Calculated properties

CH adsorbed on Ru(0001) precovered with 3.9 CN per nm², 1.02 nm² cell | optB88-vdW//rev-vdW-DF2 (remark: the same calculation in rev-vdW-DF2 missed its lab check on clean surfaces) | formation energy relative to CH$_{4}$(g) and H$_{2}$(g) 0.76 eV | change in adsorbate binding energy from the clean surface (positive = weakened, negative = strengthened) 0.28 eV